Relaxed structures from a DFT study of Ta at the Σ3 (112)[1-10] symmetric tilt grain boundary in bcc W

They can include metastable forms and reference structures, such as a clean host or a free molecule. Learned potentials proposed many of the starting structures, and made any amorphous part.

A periodic cell (TaW119), relaxed in r2SCAN with the first 18 atoms held:
120
Lattice="8.9633 0 0 4.4816 8.2333 0 0 0 26.0521" pbc="T T T"
W 4.482 0.479 0
W 8.963 0.479 0
W 4.482 3.223 0
W 8.963 3.223 0
W 4.482 5.967 0
W 8.963 5.967 0
W 2.241 2.288 1.37
W 6.722 2.288 1.37
W 6.722 5.033 1.37
W 11.204 5.033 1.37
W 6.722 7.777 1.37
W 11.204 7.777 1.37
W 2.241 2.288 24.682
W 6.722 2.288 24.682
W 6.722 5.033 24.682
W 11.204 5.033 24.682
W 6.722 7.777 24.682
W 11.204 7.777 24.682
W 4.482 1.379 2.631
W 8.964 1.379 2.631
W 4.482 4.123 2.631
W 8.964 4.123 2.631
W 4.482 6.868 2.631
W 8.964 6.868 2.63
W 6.723 0.45 3.927
W 2.242 0.45 3.927
W 2.242 3.194 3.927
W 6.723 3.194 3.927
W 6.723 5.939 3.927
W 11.205 5.938 3.927
W 4.482 2.282 5.214
W 8.964 2.282 5.214
W 4.482 5.027 5.214
W 8.964 5.027 5.213
W 4.482 7.771 5.214
W 8.964 7.771 5.214
W 2.243 1.37 6.509
W 6.724 1.37 6.509
W 2.242 4.114 6.509
W 6.724 4.114 6.509
W 6.724 6.86 6.509
W 11.207 6.86 6.509
W 4.484 0.457 7.804
W 8.966 0.458 7.806
W 4.484 3.202 7.805
W 8.966 3.204 7.802
W 4.484 5.946 7.806
W 8.966 5.946 7.804
W 2.246 2.29 9.09
W 6.723 2.29 9.09
W 6.726 5.036 9.089
W 11.206 5.036 9.089
W 6.727 7.777 9.092
W 11.205 7.777 9.092
W 4.485 1.357 10.389
W 8.966 1.355 10.375
W 4.485 4.104 10.392
W 8.966 4.103 10.389
W 4.484 6.845 10.387
W 8.966 6.849 10.387
W 2.259 3.203 11.646
W 6.712 3.203 11.646
W 2.244 0.448 11.652
W 6.727 0.449 11.652
W 6.727 5.941 11.653
W 11.207 5.941 11.653
W 4.485 2.261 13.025
Ta 8.966 2.254 13.025
W 4.485 5.01 13.025
W 8.966 5.034 13.025
W 4.485 7.72 13.025
W 8.966 7.756 13.025
W 2.243 0.455 14.399
W 6.726 0.455 14.399
W 2.258 3.209 14.405
W 6.71 3.209 14.405
W 6.726 5.948 14.398
W 11.206 5.948 14.398
W 4.484 1.361 15.662
W 8.966 1.359 15.676
W 4.484 4.108 15.659
W 8.966 4.107 15.662
W 4.484 6.849 15.664
W 8.966 6.853 15.664
W 2.246 2.294 16.961
W 6.723 2.294 16.961
W 6.726 5.04 16.962
W 11.206 5.04 16.962
W 6.727 7.781 16.959
W 11.205 7.781 16.959
W 4.484 0.46 18.247
W 8.966 0.461 18.245
W 4.484 3.204 18.246
W 8.966 3.206 18.249
W 4.484 5.948 18.245
W 8.966 5.949 18.247
W 2.242 1.373 19.542
W 6.724 1.373 19.542
W 2.242 4.117 19.542
W 6.724 4.117 19.543
W 6.723 6.862 19.543
W 11.206 6.863 19.543
W 4.482 2.285 20.837
W 8.963 2.284 20.837
W 4.482 5.029 20.838
W 8.963 5.03 20.838
W 4.482 7.773 20.838
W 8.963 7.774 20.837
W 2.241 0.452 22.124
W 6.722 0.452 22.124
W 2.241 3.196 22.124
W 6.723 3.196 22.124
W 6.723 5.94 22.125
W 11.204 5.94 22.124
W 4.482 1.38 23.421
W 8.963 1.38 23.421
W 4.481 4.125 23.421
W 8.963 4.125 23.421
W 4.481 6.869 23.421
W 8.963 6.869 23.421

A periodic cell (TaW119), relaxed in r2SCAN with the first 18 atoms held:
120
Lattice="8.9633 0 0 4.4816 8.2333 0 0 0 26.0521" pbc="T T T"
W 4.482 0.479 0
W 8.963 0.479 0
W 4.482 3.223 0
W 8.963 3.223 0
W 4.482 5.967 0
W 8.963 5.967 0
W 2.241 2.288 1.37
W 6.722 2.288 1.37
W 6.722 5.033 1.37
W 11.204 5.033 1.37
W 6.722 7.777 1.37
W 11.204 7.777 1.37
W 2.241 2.288 24.682
W 6.722 2.288 24.682
W 6.722 5.033 24.682
W 11.204 5.033 24.682
W 6.722 7.777 24.682
W 11.204 7.777 24.682
W 4.482 1.381 2.631
W 8.964 1.381 2.631
W 4.482 4.125 2.63
W 8.964 4.125 2.63
W 4.482 6.87 2.631
W 8.964 6.87 2.631
W 2.242 0.452 3.929
W 6.723 0.452 3.928
W 2.242 3.197 3.927
W 6.723 3.197 3.928
W 6.723 5.941 3.928
W 11.205 5.941 3.928
W 4.482 2.286 5.214
W 8.964 2.286 5.214
W 4.483 5.032 5.215
W 8.964 5.032 5.215
W 4.482 7.774 5.215
W 8.964 7.774 5.215
W 2.243 1.376 6.507
W 6.724 1.374 6.511
W 2.242 4.118 6.509
W 6.724 4.118 6.511
W 6.724 6.865 6.513
W 11.206 6.864 6.509
W 4.487 0.463 7.804
W 8.964 0.463 7.804
W 4.484 3.209 7.802
W 8.967 3.209 7.802
W 4.483 5.949 7.804
W 8.967 5.949 7.804
W 2.244 2.296 9.097
W 6.725 2.295 9.096
W 6.725 5.038 9.093
W 11.207 5.043 9.089
W 6.725 7.778 9.082
W 11.207 7.781 9.092
W 4.497 1.374 10.383
W 8.954 1.374 10.383
W 4.486 4.113 10.388
W 8.965 4.113 10.388
W 4.486 6.857 10.393
W 8.965 6.857 10.393
W 2.244 3.238 11.649
W 11.208 5.949 11.649
Ta 2.245 0.475 11.679
W 6.726 0.464 11.656
W 6.726 3.211 11.655
W 6.726 5.93 11.656
W 4.492 2.264 13.032
W 8.959 2.264 13.032
W 4.482 5.009 13.03
W 8.969 5.009 13.03
W 4.46 7.751 13.04
W 8.992 7.751 13.04
W 2.244 0.442 14.434
W 6.725 0.449 14.403
W 2.244 3.18 14.392
W 6.725 3.197 14.396
W 6.725 5.945 14.394
W 11.207 5.933 14.399
W 4.489 1.359 15.666
W 8.961 1.359 15.666
W 4.484 4.102 15.661
W 8.966 4.102 15.661
W 4.481 6.842 15.667
W 8.969 6.842 15.667
W 2.244 2.291 16.962
W 6.725 2.288 16.958
W 6.725 5.032 16.958
W 11.207 5.029 16.959
W 6.725 7.777 16.96
W 11.207 7.774 16.961
W 4.484 0.456 18.248
W 8.965 0.456 18.248
W 4.484 3.2 18.247
W 8.966 3.2 18.247
W 4.485 5.944 18.246
W 8.965 5.944 18.246
W 2.242 1.368 19.542
W 6.724 1.368 19.542
W 2.242 4.114 19.542
W 6.724 4.113 19.541
W 6.724 6.857 19.544
W 11.205 6.857 19.542
W 4.481 2.282 20.838
W 8.963 2.282 20.838
W 4.481 5.026 20.839
W 8.963 5.026 20.839
W 4.481 7.77 20.839
W 8.963 7.77 20.839
W 2.24 0.45 22.125
W 6.722 0.449 22.124
W 2.241 3.193 22.125
W 6.722 3.193 22.124
W 6.722 5.938 22.124
W 11.204 5.938 22.125
W 4.481 1.379 23.421
W 8.963 1.379 23.421
W 4.482 4.124 23.421
W 8.963 4.124 23.421
W 4.481 6.868 23.421
W 8.963 6.868 23.421

A periodic cell (TaW119), relaxed in r2SCAN with the first 18 atoms held:
120
Lattice="8.9633 0 0 4.4816 8.2333 0 0 0 26.0521" pbc="T T T"
W 4.482 0.479 0
W 8.963 0.479 0
W 4.482 3.223 0
W 8.963 3.223 0
W 4.482 5.967 0
W 8.963 5.967 0
W 2.241 2.288 1.37
W 6.722 2.288 1.37
W 6.722 5.033 1.37
W 11.204 5.033 1.37
W 6.722 7.777 1.37
W 11.204 7.777 1.37
W 2.241 2.288 24.682
W 6.722 2.288 24.682
W 6.722 5.033 24.682
W 11.204 5.033 24.682
W 6.722 7.777 24.682
W 11.204 7.777 24.682
W 4.482 1.378 2.631
W 8.964 1.378 2.632
W 4.482 4.123 2.631
W 8.964 4.123 2.63
W 4.482 6.866 2.631
W 8.964 6.867 2.631
W 2.242 0.448 3.928
W 6.723 0.448 3.928
W 2.242 3.193 3.928
W 6.723 3.193 3.928
W 6.723 5.938 3.928
W 11.205 5.938 3.928
W 4.482 2.279 5.216
W 8.964 2.281 5.212
W 4.482 5.023 5.217
W 8.964 5.024 5.213
W 4.483 7.769 5.217
W 8.964 7.768 5.215
W 2.246 1.366 6.509
W 6.721 1.366 6.509
W 2.242 4.112 6.508
W 6.725 4.112 6.508
W 6.726 6.853 6.51
W 11.204 6.853 6.51
W 4.484 0.448 7.806
W 8.966 0.448 7.79
W 4.485 3.197 7.809
W 8.966 3.198 7.806
W 4.484 5.938 7.806
W 8.966 5.941 7.804
W 2.258 2.289 9.088
W 6.711 2.289 9.088
W 6.725 5.029 9.094
W 11.207 5.029 9.094
W 6.727 7.771 9.096
W 11.205 7.771 9.096
W 4.485 1.356 10.394
Ta 8.966 1.353 10.396
W 4.485 4.104 10.396
W 8.966 4.114 10.392
W 4.485 6.827 10.393
W 8.966 6.838 10.39
W 2.262 0.437 11.669
W 6.709 0.437 11.669
W 2.247 3.193 11.66
W 6.724 3.193 11.66
W 6.727 5.933 11.66
W 11.207 5.933 11.661
W 4.485 2.27 13.033
W 8.967 2.272 13.044
W 4.485 5.011 13.033
W 8.967 5.012 13.03
W 4.485 7.756 13.032
W 8.967 7.756 13.024
W 2.243 0.467 14.407
W 6.727 0.468 14.406
W 2.247 3.211 14.404
W 6.723 3.211 14.403
W 6.726 5.955 14.4
W 11.207 5.955 14.399
W 4.485 1.37 15.662
W 8.966 1.371 15.668
W 4.485 4.116 15.663
W 8.966 4.116 15.663
W 4.485 6.86 15.662
W 8.966 6.86 15.662
W 2.244 2.301 16.96
W 6.725 2.301 16.96
W 6.726 5.045 16.959
W 11.207 5.045 16.959
W 6.726 7.789 16.96
W 11.207 7.789 16.96
W 4.484 0.466 18.246
W 8.966 0.466 18.247
W 4.484 3.21 18.247
W 8.966 3.211 18.247
W 4.484 5.955 18.246
W 8.966 5.954 18.246
W 2.242 1.377 19.543
W 6.724 1.377 19.543
W 6.724 4.122 19.543
W 11.206 4.122 19.542
W 6.724 6.866 19.542
W 11.206 6.866 19.542
W 4.482 2.288 20.838
W 8.963 2.288 20.838
W 4.482 5.032 20.838
W 8.963 5.033 20.838
W 4.482 7.777 20.838
W 8.963 7.777 20.838
W 2.241 0.454 22.124
W 6.723 0.454 22.124
W 2.241 3.198 22.124
W 6.723 3.198 22.125
W 6.723 5.943 22.124
W 11.204 5.943 22.124
W 4.481 1.382 23.421
W 8.963 1.382 23.421
W 4.482 4.126 23.421
W 8.963 4.126 23.421
W 4.481 6.871 23.421
W 8.963 6.871 23.421

A slab (TaW119), relaxed in r2SCAN with the first 18 atoms held:
120
Lattice="8.9633 0 0 4.4816 8.2333 0 0 0 37.33" pbc="T T F"
W 2.239 2.252 17.942
W 6.721 2.252 17.942
W 6.721 4.997 17.942
W 11.203 4.997 17.942
W 6.721 7.741 17.942
W 11.203 7.741 17.942
W 4.48 0.487 19.323
W 8.961 0.487 19.323
W 4.48 3.231 19.323
W 8.962 3.231 19.323
W 4.48 5.976 19.323
W 8.962 5.976 19.323
W 2.239 2.33 20.679
W 6.721 2.33 20.679
W 6.721 5.074 20.679
W 11.203 5.074 20.679
W 6.721 7.819 20.679
W 11.203 7.819 20.679
Ta 8.971 2.174 6.392
W 4.49 2.179 6.503
W 4.489 4.926 6.502
W 8.971 4.961 6.503
W 4.489 7.636 6.507
W 8.971 7.689 6.503
W 2.239 0.423 7.604
W 6.737 0.423 7.604
W 2.263 3.172 7.611
W 6.714 3.172 7.611
W 6.734 5.91 7.605
W 11.207 5.91 7.605
W 4.487 1.371 8.915
W 8.969 1.372 8.916
W 4.487 4.119 8.915
W 8.969 4.107 8.899
W 4.487 6.858 8.916
W 8.969 6.865 8.915
W 2.245 2.274 10.198
W 6.726 2.274 10.198
W 6.728 5.019 10.2
W 11.205 5.019 10.2
W 6.729 7.762 10.197
W 11.205 7.762 10.198
W 4.485 0.434 11.522
W 8.967 0.437 11.51
W 4.485 3.178 11.52
W 8.966 3.181 11.521
W 4.485 5.923 11.521
W 8.966 5.921 11.519
W 2.242 1.341 12.795
W 6.725 1.341 12.795
W 2.242 4.085 12.797
W 6.725 4.085 12.797
W 6.724 6.831 12.796
W 11.207 6.831 12.796
W 4.482 2.264 14.096
W 8.964 2.263 14.093
W 4.483 5.009 14.095
W 8.964 5.009 14.095
W 4.482 7.753 14.096
W 8.964 7.753 14.095
W 2.241 0.426 15.376
W 6.723 0.426 15.376
W 2.241 3.17 15.376
W 6.723 3.17 15.376
W 6.723 5.914 15.377
W 11.204 5.914 15.377
W 4.481 1.354 16.684
W 8.963 1.354 16.685
W 4.481 4.098 16.685
W 8.963 4.098 16.684
W 4.481 6.843 16.684
W 8.963 6.843 16.684
W 4.481 1.416 21.955
W 8.963 1.416 21.955
W 4.481 4.16 21.955
W 8.963 4.16 21.954
W 4.481 6.905 21.955
W 8.963 6.904 21.954
W 2.24 0.494 23.249
W 6.722 0.494 23.249
W 2.24 3.239 23.249
W 6.722 3.239 23.249
W 6.722 5.983 23.249
W 11.203 5.983 23.249
W 4.481 2.316 24.535
W 8.963 2.316 24.535
W 4.481 5.061 24.535
W 8.963 5.061 24.535
W 4.481 7.805 24.535
W 8.963 7.805 24.535
W 2.241 1.41 25.815
W 6.723 1.41 25.815
W 6.723 4.155 25.815
W 11.204 4.155 25.815
W 6.722 6.899 25.815
W 11.204 6.899 25.815
W 4.482 0.506 27.137
W 8.964 0.506 27.137
W 4.482 3.251 27.137
W 8.963 3.251 27.137
W 4.482 5.995 27.137
W 8.964 5.995 27.137
W 2.242 2.35 28.423
W 6.723 2.35 28.423
W 6.723 5.095 28.423
W 11.205 5.095 28.423
W 6.723 7.839 28.423
W 11.205 7.839 28.423
W 4.483 1.395 29.735
W 8.965 1.395 29.735
W 4.483 4.139 29.735
W 8.965 4.139 29.735
W 4.483 6.883 29.735
W 8.965 6.883 29.735
W 2.243 0.416 30.83
W 6.724 0.416 30.83
W 2.243 3.16 30.83
W 6.724 3.16 30.83
W 6.724 5.905 30.83
W 11.206 5.905 30.83

A slab (TaW119), relaxed in r2SCAN with the first 18 atoms held:
120
Lattice="8.9633 0 0 4.4816 8.2333 0 0 0 37.33" pbc="T T F"
W 2.239 2.252 17.942
W 6.721 2.252 17.942
W 6.721 4.997 17.942
W 11.203 4.997 17.942
W 6.721 7.741 17.942
W 11.203 7.741 17.942
W 4.48 0.487 19.323
W 8.961 0.487 19.323
W 4.48 3.231 19.323
W 8.962 3.231 19.323
W 4.48 5.976 19.323
W 8.962 5.976 19.323
W 2.239 2.33 20.679
W 6.721 2.33 20.679
W 6.721 5.074 20.679
W 11.203 5.074 20.679
W 6.721 7.819 20.679
W 11.203 7.819 20.679
W 4.49 2.186 6.503
W 8.971 2.186 6.503
W 4.49 4.93 6.503
W 8.971 4.93 6.503
W 4.49 7.675 6.503
W 8.971 7.675 6.503
W 2.248 0.418 7.601
W 6.729 0.418 7.601
W 2.248 3.163 7.601
W 6.729 3.163 7.601
W 6.729 5.907 7.601
W 11.211 5.907 7.601
W 4.487 1.375 8.912
W 8.969 1.375 8.912
W 4.487 4.119 8.912
W 8.969 4.119 8.912
W 4.487 6.864 8.912
W 8.969 6.864 8.912
W 2.245 2.275 10.196
W 6.726 2.275 10.196
W 6.726 5.019 10.196
W 11.208 5.019 10.196
W 6.726 7.763 10.196
W 11.208 7.763 10.196
W 4.485 0.434 11.52
W 8.967 0.434 11.52
W 4.485 3.178 11.52
W 8.967 3.178 11.52
W 4.485 5.923 11.52
W 8.967 5.923 11.52
W 2.243 1.34 12.796
W 6.725 1.34 12.796
W 2.243 4.084 12.796
W 6.725 4.084 12.796
W 6.725 6.828 12.796
W 11.206 6.829 12.796
W 4.483 2.264 14.095
W 8.964 2.264 14.095
W 4.483 5.009 14.095
W 8.964 5.009 14.095
W 4.483 7.753 14.095
W 8.964 7.753 14.095
W 2.241 0.425 15.375
W 6.723 0.425 15.375
W 2.241 3.17 15.376
W 6.723 3.17 15.376
W 6.723 5.914 15.376
W 11.204 5.914 15.375
W 4.481 1.354 16.684
W 8.963 1.354 16.684
W 4.481 4.098 16.684
W 8.963 4.098 16.684
W 4.481 6.843 16.684
W 8.963 6.843 16.684
W 4.481 1.416 21.954
W 8.963 1.415 21.955
W 4.481 4.16 21.954
W 8.963 4.161 21.954
W 4.481 6.904 21.954
W 8.963 6.905 21.954
W 2.24 0.495 23.25
W 6.723 0.495 23.25
W 2.241 3.239 23.249
W 6.723 3.239 23.249
W 6.722 5.984 23.249
W 11.204 5.984 23.249
W 4.482 2.317 24.535
W 8.964 2.318 24.534
W 4.482 5.062 24.537
W 8.964 5.061 24.534
W 4.482 7.807 24.54
W 8.964 7.805 24.534
W 2.244 1.411 25.815
W 6.722 1.411 25.815
W 6.725 4.156 25.813
W 11.204 4.156 25.813
W 6.726 6.898 25.816
W 11.203 6.898 25.816
W 4.484 0.502 27.133
W 8.965 0.502 27.13
W 8.965 3.248 27.138
W 4.484 3.251 27.136
W 4.484 5.994 27.137
W 8.965 5.995 27.134
W 2.246 2.351 28.422
W 6.723 2.351 28.422
W 6.724 5.094 28.421
W 11.208 5.094 28.421
W 6.724 7.841 28.431
W 11.209 7.841 28.431
W 4.485 1.392 29.722
W 4.486 4.144 29.728
W 8.967 4.168 29.738
W 4.486 6.874 29.737
W 8.967 6.869 29.73
Ta 8.967 1.407 29.789
W 2.259 3.164 30.831
W 6.714 3.164 30.831
W 6.728 5.904 30.836
W 11.207 5.904 30.836
W 2.312 0.393 30.853
W 6.66 0.393 30.852

A slab (TaW119), relaxed in r2SCAN with the first 18 atoms held:
120
Lattice="8.9633 0 0 4.4816 8.2333 0 0 0 37.33" pbc="T T F"
W 2.239 2.252 17.942
W 6.721 2.252 17.942
W 6.721 4.997 17.942
W 11.203 4.997 17.942
W 6.721 7.741 17.942
W 11.203 7.741 17.942
W 4.48 0.487 19.323
W 8.961 0.487 19.323
W 4.48 3.231 19.323
W 8.962 3.231 19.323
W 4.48 5.976 19.323
W 8.962 5.976 19.323
W 2.239 2.33 20.679
W 6.721 2.33 20.679
W 6.721 5.074 20.679
W 11.203 5.074 20.679
W 6.721 7.819 20.679
W 11.203 7.819 20.679
W 4.489 2.188 6.504
W 8.971 2.188 6.504
W 4.489 4.932 6.504
W 8.971 4.932 6.504
W 4.489 7.676 6.504
W 8.971 7.676 6.504
W 2.247 0.42 7.601
W 6.729 0.42 7.601
W 2.247 3.164 7.601
W 6.729 3.164 7.601
W 6.729 5.909 7.601
W 11.211 5.909 7.601
W 4.487 1.376 8.912
W 8.969 1.376 8.912
W 4.487 4.121 8.912
W 8.969 4.121 8.912
W 4.487 6.865 8.912
W 8.969 6.865 8.912
W 2.244 2.276 10.196
W 6.726 2.276 10.196
W 6.726 5.02 10.196
W 11.208 5.02 10.196
W 6.726 7.765 10.196
W 11.208 7.765 10.196
W 4.485 0.435 11.521
W 8.966 0.435 11.521
W 4.485 3.179 11.521
W 8.966 3.179 11.521
W 4.485 5.924 11.521
W 8.966 5.924 11.521
W 2.243 1.341 12.796
W 6.724 1.341 12.796
W 2.243 4.085 12.796
W 6.724 4.085 12.796
W 6.724 6.829 12.796
W 11.206 6.829 12.796
W 4.482 2.265 14.096
W 8.964 2.265 14.096
W 4.482 5.009 14.096
W 8.964 5.009 14.096
W 4.482 7.754 14.096
W 8.964 7.754 14.096
W 2.241 0.426 15.376
W 6.723 0.426 15.376
W 2.241 3.17 15.376
W 6.723 3.17 15.376
W 6.723 5.915 15.376
W 11.204 5.915 15.376
W 4.481 1.354 16.684
W 8.963 1.354 16.684
W 4.481 4.098 16.684
W 8.963 4.099 16.685
W 4.481 6.843 16.684
W 8.963 6.843 16.684
W 4.481 1.416 21.954
W 8.963 1.416 21.955
W 4.481 4.16 21.954
W 8.963 4.16 21.954
W 4.482 6.905 21.954
W 8.963 6.905 21.953
W 6.722 0.494 23.248
W 2.241 3.24 23.248
W 6.722 3.239 23.25
W 11.204 5.984 23.247
W 2.24 0.495 23.25
W 6.722 5.983 23.25
W 4.484 2.317 24.534
W 8.961 2.317 24.535
W 4.481 5.063 24.533
W 8.964 5.063 24.532
W 4.481 7.804 24.535
W 8.964 7.804 24.535
W 2.241 1.409 25.809
W 6.723 1.406 25.815
W 6.723 4.155 25.819
W 11.205 4.157 25.815
W 6.723 6.897 25.816
W 11.205 6.9 25.813
W 4.486 0.502 27.139
W 8.96 0.502 27.139
W 4.501 3.257 27.129
W 8.946 3.257 27.129
W 4.483 5.995 27.139
W 8.964 5.995 27.139
Ta 2.243 2.347 28.426
W 6.724 2.351 28.429
W 6.724 5.1 28.432
W 11.206 5.108 28.425
W 6.724 7.821 28.427
W 11.206 7.835 28.428
W 4.492 1.389 29.747
W 8.958 1.389 29.746
W 4.478 4.143 29.743
W 8.971 4.143 29.743
W 4.483 6.883 29.744
W 8.967 6.883 29.744
W 2.244 0.412 30.833
W 6.726 0.417 30.839
W 6.726 3.168 30.837
W 6.726 5.9 30.845
W 11.207 5.9 30.847
W 2.244 3.196 30.873
